B1 BaO(110) (6.0 Å thick) was studied in GGA-PBEsol, where its ionization energy equals 2.55 eV. When BaO (Fm-3m) is measured, the ionisation energy is 5 eV (photoemission threshold).

Within r2SCAN+D3(BJ), β-Ag₂Te(001) (3.9 Å thick) is found to have an ionization energy of 4.07 eV.

Within GLLB-SC, an ultrathin sheet of ordered WS₀.₅Se₁.₅ in C2/m (layer count 1) is found to have a hole mass (harmonic mean over directions) of 0.420 m_e.

alpha-MoSi₂(001) in I4/mmm (11.8 Å thick) was studied in GGA-PBE, where its surface energy equals 2.32 J/m2.

Within GGA-PBEsol, a neutral Se vacancy in Cd2SSe in P-4m2 (under +1.5% of biaxial strain in the (001) plane, 32-atom cell) is found to have a calculated widest gap near the Fermi level of 1.438 eV and a calculated gap between filled and empty levels of 1.438 eV.

Within PBEsol0, AlGaPAs in R3m (remark: doubtful: it includes the strain energy of another functional's geometry) is found to have an energy of mixing from Al2PAs and Ga2PAs in the R3m structure of 9.408 meV/atom.

Within MS2, hexagonal close-packed Zn(0001) (7.4 Å thick) is found to have a density of states within about 0.2 eV of the Fermi level of 0.188 states/eV per atom.

Within HSE06 hybrid DFT, AgCuCl₂(112̄0) in P3m1 (3.9 Å thick) is found to have an ionization energy of 6.24 eV.

Within GGA-PBE, a neutral Sb vacancy (site 2 of 2) in Al2Ga2AsPSb2 in Pm (32-atom cell) (remark: doubtful) is found to have a net spin moment of the cell of 0.162 μB and a largest spin moment on one atom of 0.010 μB.

SnSiO4 in P21 was studied in GGA-PBEsol, where its hole mass (harmonic mean over directions) equals 4.577 m_e, its shear modulus (Hill average) equals 25.06 GPa, its Young's modulus (Hill average) equals 56.54 GPa, its Poisson's ratio (Hill average) equals 0.128, its longitudinal speed of sound in a polycrystal equals 3.847 km/s and its transverse speed of sound in a polycrystal equals 2.513 km/s.

A neutral niobium vacancy (V_Nb) (site 4 of 4) in TaNb₂P₃ in Cm (36-atom supercell, referenced to the pure elements) was studied in WC (remark: doubtful: it includes the strain energy of another functional's geometry), where its formation energy equals 4.64 eV.

Within r2SCAN meta-GGA, a thin (112̄0)-oriented layer of CrNbC₂ (roughly 7 angstroms thick, using the ordered phase's crystallographic axes, outermost chromium atoms replaced by aluminum) (remark: doubtful) is found to have a density of states within about 0.2 eV of the Fermi level of 0.376 states/eV per atom.

Within MACE-MPA-0 (machine-learned potential), V₂MnFe(110) in P4/mmm (4.0 Å thick) is found to have a surface energy of 2.42 J/m2.

Within DFT-LDA, Ga₆AsP₂Sb₃(101̄0) in P31m (18.7 Å thick) (remark: doubtful: the gap is so narrow that the bands may be crossed or inverted) is found to have a calculated smallest direct gap of 0.188 eV.

Within GGA-PBE, the (110) surface of tetragonal WSi2 in I4/mmm (9.1 Å film) is found to have a density of states within about 0.2 eV of the Fermi level of 0.479 states/eV per atom.

A neutral manganese vacancy (V_Mn) in spinel Sc₂MnSe₄ (28-atom supercell, referenced to the pure elements) was studied in GGA-PBE, where its formation energy equals 1.82 eV.